Calculated properties

formula; symmetry; system; method; remark; result
gaseous SiI3OCH(CH2N(CH3)2)(CH3); -; -; PBE0-D3(BJ); -; "nearest-neighbor C-H distance 1.090 Å; r_max(C–H) 1.10 Å; C-C distance 1.51 Å; d_C-O 1.43 Å; d_C-N 1.45 Å; d_Si-O 1.61 Å"
H-terminated Si0.5Ge0.5(100)-(2×1) (one H per dimer atom); -; "surface Si atom (bonded to H, Si and Ge, and to C of the adsorbate; level with the adsorbate-free surface's top heavy atom) beside reacted AlEt3 (split into C4H10Al (on Ge) and C2H5 (on Si)), coverage 0.82 per nm²"; HSE06 ΔSCF on r²SCAN+rVV10 geometries; "its lab check passed, but had no case like this; one random arrangement of the alloy; other products may be lower"; "Si 2p3/2 core-electron binding energy (CEBE) from the adsorbate-free substrate's vacuum level on a scale anchored to one measured line 104.50 eV; Si 2p3/2 core-level shift with respect to the substrate line 0.50 eV"
amorphous ZrO2 on amorphous SiO2; -; "Si atom (bonded to 4 O at 1.57 to 1.62 Å; 5.8 Å into the amorphous SiO2 from the interface) in a stack"; HSE06 ΔSCF; "atoms' shifts narrowly missed their lab check; one small model of the interface; the frozen core made Si's shifts 12% too large in test molecules"; Si 2p core-electron binding energy shift (ΔCEBE), with the a-SiO2 interior average set to zero -0.17 eV
monoclinic Ga2O3; -; Rh_Ga, in its lowest form at each charge; HSE06; not checked against measurements; "V_rel (q = 0) 2.1 Å^3; biaxial strain coefficient of the formation energy, (001) plane, tensile strain positive, charge state q = 0 -41 meV/%; strain coefficient of the formation energy for uniaxial stress along [100], tension positive, charge state q = 0 -7 meV/%"
amorphous phase of In-Ga-Zn-O with 1:3:2 cation stoichiometry; -; "Zn atom (bonded to 6 O; 2.73 Å from the defect) at interstitial H (charge +1; as a hydroxyl; nearest metals Zn at 2.4 Å, In at 2.4 Å, Zn at 2.5 Å, Zn at 2.7 Å and Zn at 2.7 Å)"; r2SCAN; "not checked against measurements; a learned potential made the glass; without the cell's charged background, about 0.2 eV higher per unit of positive charge; with the core hole its sign may differ"; "Zn 1s BE shift (initial state only) vs. mean Zn BE of the defect-free film -0.16 eV; ΔEB(Zn 1s, initial state) with respect to the same site in the defect-free cell 0.31 eV"
gaseous AsFCl2⁺; -; doublet, cation of: dichlorofluoroarsine; ωB97X-D3(BJ); -; zero-point vibrational energy 0.146 eV
YGa6; P4/nbm; r2SCAN structure; PBEsol + Boltzmann transport with a constant mean free path; not checked against measurements; "three-axis average of the transverse orbital MR at a field-mean free path product of 100 T nm 4.0 %; three-axis average of the transverse orbital MR at a field-mean free path product of 1000 T nm 110 %; orbital Δρ∥/ρ0 averaged over three axes at Bℓ = 100 T·nm 0.60 %; orbital Δρ∥/ρ0 averaged over three axes at Bℓ = 1000 T·nm 7.4 %"
amorphous SiO2 with 4.1 OH/nm²; -; "reaction Ru(PhEt)(Et-chd) → Ru(PhEt)* + Et-chd (Ru(PhEt)(Et-chd) = (1-ethyl-1,4-cyclohexadiene)(ethylbenzene)ruthenium) at a full inhibitor layer of acetic acid (bound by AcOH + OH* → C2H3O2* + H2O; 3.4 per nm²), 1.45 nm² cell, gas at 10 Pa"; transition-state theory on rev-vdW-DF2//r²SCAN+rVV10; "not checked against measurements; from a constrained structure, not a true saddle; one patch of a glass that a learned potential made; the constraint may raise the top; the slab has a lower form; the true top may be higher; with estimated vibrations"; "log10 of the net rate per site in s⁻¹ at 150 °C, ignoring competing reactions -32.6; log10 of the net rate per site in s⁻¹ at 250 °C, ignoring competing reactions -26.8; log10 of the net rate per site in s⁻¹ at 350 °C, ignoring competing reactions -22.8"
gaseous Si(CH2SiMe3)F2; -; name: difluoro(trimethylsilylmethyl)silicon; ωB97M-V//ωB97X-D3(BJ); not checked against measurements; adiabatic ionization energy (rearranged cation) 5.38 eV
unsupported (100) nanosheet comprising 6 cationic layers of orthorhombic Pca21-HfO2; -; polar axis c, 1×2 cell, bare, doped with 2 Gd for Hf and 1 O vacancy per 51 Å² cell, dopants in the outermost cation layer; PBEsol on r²SCAN+rVV10 geometries; "the same calculation in r2SCAN+rVV10 missed its lab check; the doped film is only metastable; the doped film is only metastable with the dopants in the middle"; segregation energy referenced to dopants in the middle of the film (negative when segregation is favored) -0.678 eV per Gd
Co–Co pair (neutral atoms, isolated); -; lowest electronic state found, spin-unrestricted; scalar-relativistic r²SCAN; spin-contaminated, so the true ground state's may differ; net number of unpaired spins at a separation of 0.5 Å 2
amorphous phase of In-Ga-Zn-O with 2:1:3 cation stoichiometry; -; "O atom (bonded to 2 In and 1 Ga; 2.70 Å from the defect) at an O vacancy holding one H (charge +1; as H on metal; the missing O was bonded to 2 In and 2 Zn; nearest metals In at 1.9 Å, Zn at 1.9 Å, In at 2.4 Å, Zn at 2.4 Å and Zn at 3.7 Å)"; LAK on r²SCAN geometries; "such values missed their lab check; a learned potential made the glass"; ¹⁷O C_Q 3.64 MHz
pair of neutral Mg and Rb atoms in vacuum; -; lowest electronic state found, relative to the separate atoms; scalar-relativistic CCSD(T); not checked against measurements; "V(r = 1.3 Å) 34.87 eV; V(r = 1.4 Å) 25.12 eV; V(r = 1.5 Å) 18.29 eV; V(r = 1.6 Å) 13.52 eV; V(r = 1.8 Å) 7.867 eV; V(r = 2 Å) 4.965 eV"
monoclinic HfO2; P21/c; interstitial Ta, charge 0, spin 1/2, about C1 symmetry, nucleus: Hf with 7 O at 2.12 to 2.26 Å and 1 Ta at 2.64 Å, 2.64 Å from the atom with the most spin; r²SCAN on HSE06 geometries; "hardly checked against measurements for such a metal; the orbital term is left out, and may be large; the isotropic part lacks core polarization"; "¹⁷⁷Hf isotropic hyperfine parameter a_iso 79.8 MHz; dipolar ¹⁷⁷Hf hyperfine coupling constant T (A∥ = a_iso + 2T) 10.8 MHz"
Cl occupying Mo sites at the (211) twin boundary of C11b MoSi2; -; one solute atom per 0.85 nm²; RPBE; "not checked against measurements; the solute relaxes over 1 Å off that site"; energy of the solute at its most stable segregation site minus that on a substitutional site in bulk MoSi2 -2.28 eV
CF3 adsorbed on N-precovered Rh(111) with 4.0 N atoms per nm²; -; 1.01 nm² cell; rev-vdW-DF2; -; "Bader charge on the adsorbate (net) -0.29 e; work-function difference between the surface with and without the adsorbate 0.34 eV; upper end of the adsorbate's harmonic vibrational spectrum 988 cm^-1"
Ta at the Σ13 (31-40)[0001] symmetric tilt grain boundary in hcp Ru; -; most stable site, one solute atom per 0.83 nm²; r2SCAN; -; "shortest Ta-Ru distance from the solute 2.68 Å; atoms-in-molecules (AIM) charge of the Ta solute atom 1.39 e; atomic volume of the Ta solute (Voronoi) 16.3 Å^3"
bare NiAl(110); -; Sn atom (bonded to Ni of the surface) of intact adsorbed SnCl4, coverage 1.08 per nm²; RPBE ΔSCF on r²SCAN+rVV10 geometries; "not checked against measurements; partly dissociated, with a bond stretched by over 18%; at best metastable, as a reacted form is lower"; ΔEB(Sn 3d5/2) relative to Sn bound to 4 Cl in SnCl4(g), with the adsorbate-free work function φ added to the Fermi-referenced EB -4.47 eV
an extra In atom in organosilicate glass (SiCOH) with one methyl group to each Si; -; charge 0, mean over cells' lowest sites; DD-PBE0 on r²SCAN geometries; "not checked against measurements; the glass is a bond-switching model"; insertion energy relative to an isolated In atom 0.08 eV
Mg/Zr co-substituted wurtzite AlN with cation-site fractions of 8.33% Mg and 8.33% Zr; -; stress-free, one quasi-random Al40Mg4Zr4N48 cell, single domain; HSE06; the same calculation in r2SCAN+rVV10 missed its lab check; "piezoelectric coefficient d33 9.2 pm/V; piezoelectric coefficient d31 -3.5 pm/V; piezoelectric coefficient d15 -3.0 pm/V; effective piezoelectric coefficient d33,f of a clamped film along c 6.45 pm/V"
low-density amorphous structure of InGaZnO4 at 5.53 grams per cubic centimetre; -; Zn atom (bonded to 4 O at 1.91 to 2.03 Å), defect-free, quenched sample 7; LAK on r²SCAN geometries; "such values missed their lab check; a learned potential made the glass; the sign means little, as η is near 1"; C_Q(⁶⁷Zn) 22.0 MHz
bare C54-phase TiSi2(001); -; reaction HfCp2Cl2 → Hf(C5H5)2Cl* + Cl* (HfCp2Cl2 = dichlorobis(cyclopentadienyl)hafnium), 1.57 nm² cell, gas at 10 Pa; transition-state theory on rev-vdW-DF2//r²SCAN+rVV10; "this method missed its lab check on sticking probabilities; the adsorbed molecule has a nearly broken bond; the product can fall back, so it assumes a further step that takes 1 s; the slab has a lower form; with estimated vibrations"; "log10 of the net rate per site in s⁻¹ at 150 °C, ignoring competing reactions -6.6; log10 of the net rate per site in s⁻¹ at 250 °C, ignoring competing reactions -5.4; log10 of the net rate per site in s⁻¹ at 350 °C, ignoring competing reactions -4.6; log10 of the net rate per site in s⁻¹ at 450 °C, ignoring competing reactions -4.0"
an adatom of Si on free-standing monolayer 2H-WS2; -; -; HSE06; -; "lowest-energy charge state for a mid-gap Fermi level 0.00 e; upper end of the range of stable charges 2 e; most negative stable charge state 0.00 e"
gaseous GaH(NEtMe)⁻; -; singlet, anion of: (ethylmethylamido)hydridogallium; ωB97X-D3(BJ); -; zero-point vibrational energy 3.110 eV
fluorinated wurtzite ZnO(10-10), with 11.9 F per nm²; -; "ligand transfer F* + TiCl4 → Cl* + TiFCl3, which hands Cl to a top Zn atom (originally bonded to 4 F and 1 O; already with 1 Cl in place of as many F), 1.34 nm² cell"; rev-vdW-DF2//r²SCAN+rVV10; "not checked against measurements; the surface is metastable, as it has a lower form"; "adsorption energy before reaction (negative if bound) -0.39 eV; overall reaction energy, separated reactants to separated products -0.63 eV; reaction energy from the separated reactants to the adsorbed products, before desorption -1.19 eV; desorption energy of the gaseous reaction product 0.56 eV"
the gas-phase dissociative ionization e⁻ + ZnEt(SMe) → Zn(SMe) + C2H5⁺ + 2 e⁻; -; -; B2GP-PLYP-D3(BJ)//ωB97X-D3(BJ); not checked against measurements; thermodynamic threshold (T = 0 K) 10.86 eV
In–O bond cleavage in In(OH)2(H2O)-OIn(OH)2(H2O) (In2O3 cluster model) by acetic acid in aqueous solution; -; 3 further explicit waters, etchant at 1 mol/L, an alternative to the lowest path found, a path on which the metal first binds the new group; PBE0-D3(BJ)/SMD//B3LYP-D4; "this method missed its lab check; the metal has fewer neighbors than in many solids, so may react far more easily than its film; the metal may hold too few waters; ωB97M-V's barriers on metals are below measured ones; forms with a further bridge, which can be much lower, were left out"; Δ‡G at 25 °C (greatest increase from the reactants or any preceding local minimum) 43.4 kJ mol⁻¹
pair of neutral B and Hf atoms in vacuum; -; lowest electronic state found, relative to the separate atoms; scalar-relativistic Hartree-Fock; "not checked against measurements; lacks spin-orbit coupling, which matters here"; "V(r = 1.3 Å) 10.60 eV; V(r = 1.4 Å) 6.878 eV; V(r = 1.5 Å) 4.257 eV; V(r = 1.6 Å) 2.271 eV; V(r = 1.8 Å) -0.202 eV"
the gas-phase dissociative ionization e⁻ + TaCl2(OMe) → TaCl(OMe) + Cl⁺ + 2 e⁻; -; -; B2GP-PLYP-D3(BJ)//ωB97X-D3(BJ); "not checked against measurements; a ground state's spin is unsure"; thermodynamic threshold (T = 0 K) 17.64 eV
V_O with added H near the a-HfO2/a-In3GaZn2O8 interface; -; 0.5 Å into the amorphous In3GaZn2O8 from interface 2; r2SCAN; "one site in one model; shallow levels aren't counted; the passivant doesn't stay bonded at the defect; includes a wider rearrangement of the stack"; stable charge state q for any EF in the a-In3GaZn2O8 gap 3 e
rock salt GaN with Zn on 16.7% of the cation sites and Zr on 16.7% of the cation sites; -; stress-free, one quasi-random Ga32Zn8Zr8N48 cell; r2SCAN; not checked against measurements; a-axis length 4.325 Å
Si(100) 2×1 with both atoms of every dimer bearing one Cl; -; "etch step (*Si)SiCl3 + Cl(g) → *Si• + SiCl4(g) (Cl• breaking the last Si-Si back bond; once the site has reacted with 2 Cl2), 1.18 nm² cell"; HSE06-D3(BJ)//r²SCAN+rVV10; "this method missed its lab check on barriers; includes the strain of a crowded layer; semilocal DFT tends to lower or remove radicals' barriers"; barrier height measured from the adsorbed state 0.62 eV